Calculated properties

crystal; system; functional; remark; result
(101) face of α-cristobalite SiO2, hydroxylated with 4.9 single silanols per nm², then loaded with 2.5 HCl per nm²; one impact of a neutral 50 eV Ar atom, incident along the normal, aimed at a point 0.1 Å from the highest Si atom, on a line that passes 1.16 Å from H 0.5 Å above the top and 0.81 Å from O 0.1 Å below the top, slab at 0 K, depths below the host's highest atom, negative above it; r²SCAN molecular dynamics; one trajectory, not a mean; "distance from the projectile to the nearest atom at 0.8 fs 3.59 Å; distance from the projectile to the nearest atom at 5 fs 2.98 Å; distance from the projectile to the nearest atom at 9.2 fs 2.40 Å; distance from the projectile to the nearest atom at 13.4 fs 1.89 Å; distance from the projectile to the nearest atom at 17.6 fs 1.66 Å; distance from the projectile to the nearest atom at 20.3 fs 1.54 Å"
TiN(111), with a full layer of NH in the places of the next N; one impact of a neutral 25 eV Ar atom, incident along the normal, on a line that passes 1.44 Å from H 1.0 Å above the top and 1.54 Å from H 1.0 Å above the top, slab at 0 K, depths below the host's highest atom, negative above it; r²SCAN molecular dynamics; one trajectory, not a mean; "distance from the projectile to the nearest atom at 1.2 fs 2.99 Å; distance from the projectile to the nearest atom at 7.1 fs 2.45 Å; distance from the projectile to the nearest atom at 13 fs 2.00 Å; distance from the projectile to the nearest atom at 19 fs 1.85 Å; distance from the projectile to the nearest atom at 26.6 fs 1.94 Å; distance from the projectile to the nearest atom at 36.8 fs 1.74 Å"
Si(100)-(2×1), with one Br on each dimer atom; one impact of a neutral 25 eV F atom, incident along the normal, on a line that passes 0.93 Å from Br 2.1 Å above the top and 0.70 Å from Si at the top, slab at 0 K, depths below the host's highest atom, negative above it; r²SCAN molecular dynamics; one trajectory, not a mean; "distance from the projectile to the nearest atom at 26.1 fs 2.22 Å; distance from the projectile to the nearest atom at 30.4 fs 2.57 Å; distance from the projectile to the nearest atom at 44.7 fs 1.12 Å; distance from the projectile to the nearest atom at 68.4 fs 2.15 Å; distance from the projectile to the nearest atom at 160 fs 1.71 Å; distance from the projectile to the nearest atom at 363.5 fs 1.65 Å"
hydroxylated monoclinic HfO2(-111), with 2.3 terminal OH and 2.3 bridging OH per nm², after adding 6.1 HF per nm²; one impact of a neutral 25 eV Ar atom, incident along the normal, aimed at a point 0.1 Å from the highest Hf atom, on a line that passes 1.56 Å from H 0.9 Å above the top and 1.62 Å from H 0.8 Å above the top, slab at 0 K, depths below the host's highest atom, negative above it; r²SCAN molecular dynamics; one trajectory, not a mean; "distance from the projectile to the nearest atom at 1.2 fs 3.00 Å; distance from the projectile to the nearest atom at 7.1 fs 2.47 Å; distance from the projectile to the nearest atom at 13 fs 2.04 Å; distance from the projectile to the nearest atom at 19 fs 1.74 Å; distance from the projectile to the nearest atom at 22.9 fs 1.59 Å; distance from the projectile to the nearest atom at 28.7 fs 1.75 Å"
reconstructed, unterminated β-Si3N4(0001) slab; one impact of a neutral 5 eV O atom, incident along the normal, aimed at a point 0.1 Å from the highest Si atom, on a line that passes 0.10 Å from Si 0.6 Å below the top and 1.66 Å from N at the top, slab at 0 K, depths below the host's highest atom, negative above it; r²SCAN molecular dynamics; one trajectory, not a mean; "distance from the projectile to the nearest atom at 1.1 fs 3.27 Å; distance from the projectile to the nearest atom at 9.1 fs 2.74 Å; distance from the projectile to the nearest atom at 16.9 fs 2.14 Å; distance from the projectile to the nearest atom at 24.5 fs 1.46 Å; distance from the projectile to the nearest atom at 28.3 fs 1.28 Å; distance from the projectile to the nearest atom at 40.3 fs 1.93 Å"
free monolayer of h-BN; one impact of a neutral 35 eV Ar atom, incident along the normal, aimed at a point 0.1 Å from the middle of the widest gap between the top atoms, on a line that passes 1.35 Å from N at the top and 1.38 Å from B at the top, slab at 0 K, depths below the host's highest atom, negative above it; r²SCAN molecular dynamics; one trajectory, not a mean; "distance from the projectile to the nearest atom at 66.9 fs 2.81 Å; distance from the projectile to the nearest atom at 92.5 fs 2.83 Å; distance from the projectile to the nearest atom at 114.2 fs 3.33 Å"